Ti2Zn3MgO8 (P222_1, no. 17); r2SCAN; E_form: -2.58 eV atom⁻¹
Cs2Cd3PbBi4 (P-4m2); r2SCAN; E_form: -0.28 eV atom⁻¹
TaAg2CsSe4 (Ama2, no. 40), spin-paired calculation; r2SCAN+rVV10; E_form: -0.80 eV atom⁻¹
V5Tl3O14 (P31m, no. 157); r2SCAN; E_form: -2.24 eV atom⁻¹